Simulation summary

## O vacancy with added 2 H near the interface of SiO2 on Si0.75Ge0.25(110) strained to Si, 0.3 Å from interface 1 on the amorphous SiO$_{2}$ side
r2SCAN meta-GGA results
remark: one site in one model; one charge is only metastable; the passivant doesn't stay bonded at the defect; the same calculation in HSE06 missed its lab check
transition level above valence band of Si0.75Ge0.25 (+2/0): -1.53 eV
transition level above valence band of Si0.75Ge0.25 (+1/0): -3.26 eV